Calculated properties

| crystal | space group | case | theory | theoretical gap between filled and empty levels [eV] |
|---|---|---|---|---|
| Hf2TiS3Se3 | P3m1, no. 156 | P_S (site 2 of 3), x_P = 8.33% | PBE+D3(BJ) | 0.000 |